With HSE, we obtain for LaScGa<sub>2</sub> (P4/mmm) (remark: without LO-TO splitting) a maximum zone-center phonon frequency (no LO-TO splitting) of 204 cm-1. Calculations on MgZnSe<sub>2</sub> (R3m) with GGA-PBEsol yield a computed band gap of 1.57 eV. Calculations on InB<sub>3</sub>As<sub>2</sub>Sb<sub>2</sub> (P-4m2) with PET-MAD-S 1.6 (machine-learned potential) yield a volume per atom of 19.1 Å³ per atom. With HSE, we obtain for SrAgSb (P6<sub>3</sub>mc) (same cell size and shape as CaAgSb) a computed E<sub>g</sub>^dir of 1.098 eV. Calculations on MgZnCd<sub>3</sub>Te<sub>5</sub> (P1) with GGA-PBEsol (remark: doubtful) yield an orientationally averaged electronic relative permittivity ε<sub>r</sub>,∞ of 8.089 and a long-wavelength index of refraction (isotropic average) of 2.844. Calculations on MgSe (F-43m) (same cell size and shape as MgPo) with GGA-PBEsol yield an orientationally averaged electronic relative permittivity ε<sub>r</sub>,∞ of 5.130, a long-wavelength index of refraction (isotropic average) of 2.265 and an optical birefringence (extraordinary minus ordinary) of 0.000. As measured, unstrained MgSe (halite type, Fm-3m) has a refractive index of 2.48 (at 589 nm). As measured, unstrained MgSe (rock salt, Fm-3m) has an electronic permittivity of 5.9. Calculations on MgLa2FeO6 (R-3) with GGA-PBEsol yield a total magnetic moment per atom of 0.20 μ_B/atom. With GGA-PBEsol, we obtain for BaRaCaSO6 (F-43m) a ΔH<sub>f</sub> of -2.32 eV/atom. Calculations on LuZrZn<sub>6</sub> (P-6m2) with HISS+SOC yield a computed band gap of 0.00 eV. Calculations on Ge<sub>4</sub>AsP<sub>3</sub> (I4mm) (at p = 6 GPa) with MACE-MPA-0 (machine-learned potential) yield a lowest zone-center optical phonon frequency (negative if imaginary) of 80.98 cm-1. Calculations on In<sub>3</sub>Al<sub>2</sub>As<sub>5</sub> (R3m) (at p = 1 GPa) with LDA yield a computed band gap of 0.29 eV. With MS0, we obtain for FrGe<sub>2</sub>F<sub>5</sub> (I4/mmm) a volume per atom of 17.5 Å³ per atom. Calculations on La4NiPt3Si4 (C2) (at 1.5 GPa) with r²SCAN yield a d<sub>max</sub> from Pt to its first coordination shell of 2.475 Å and a volumetric strain of -1.340 %. Calculations on HfVTi<sub>2</sub>N<sub>4</sub> (Cmmm) with r²SCAN yield a density of 8.039 g/cc, a ⟨d<sub>NN</sub>⟩ of 2.126 Å, a length of lattice vector a of 6.028 Å, a lattice constant b of 8.569 Å, a unit-cell parameter c of 3.049 Å and a ⟨d⟩ from the V site to its 6 NNs of 2.109 Å. With PET-OMAD-S (machine-learned potential), we obtain for AgAlSeS (I2<sub>1</sub>2<sub>1</sub>2<sub>1</sub>) a ΔH<sub>f</sub> of -0.66 eV/atom. Calculations on MgZnZr<sub>2</sub>Rh<sub>2</sub> (Imma) with GGA-PBEsol yield a ΔH<sub>f</sub> of -0.51 eV/atom. With r²SCAN, we obtain for ZrTiSi<sub>2</sub> (P2<sub>1</sub>/m) a density of 4.976 g/cc, a ⟨d<sub>NN</sub>⟩ of 2.540 Å, a length of lattice vector a of 5.169 Å, a lattice constant b of 3.712 Å, a unit-cell parameter c of 6.793 Å and an angle between the a and c axes of the conventional cell of 91.20 °. With HSE, we obtain for SrMgSi (Pnma) a computed band gap of 0.37 eV. Calculations on LaYO<sub>4</sub> (P1) (under biaxial strain of +3% in the (010) plane) with r²SCAN yield a lowest zone-center optical phonon frequency (negative if imaginary) of 110.5 cm-1, an orientationally averaged electronic relative permittivity ε<sub>r</sub>,∞ of 3.938 and a long-wavelength index of refraction (isotropic average) of 1.984. With GGA-PBEsol, we obtain for NbGa (Cmmm) a VRH Poisson's ratio of 0.335, a longitudinal acoustic velocity (polycrystalline average) of 5.311 km/s, a polycrystalline transverse sound velocity of 2.645 km/s and a Debye temperature from elastic constants of 349.5 K. Calculations on Sc2AgP2O (C2/m) with r²SCAN yield a ΔH<sub>f</sub> of -1.67 eV/atom. With rVV10, we obtain for Ti<sub>2</sub>Te<sub>3</sub> (R-3m) a total magnetic moment per atom of 0.36 μ_B/atom. With HSE, we obtain for BaTeSe2 (P4mm) (remark: doubtful: the k-mesh, or the interpolation on it, may be too coarse) a DOS within ~0.2 eV of E<sub>F</sub> of 0.153 states/eV per atom. With SCAN, we obtain for Cs2Y2S3Te (P3m1) (-4.5% biaxial strain in the (0001) plane) a computed E<sub>g</sub>^dir of 1.390 eV.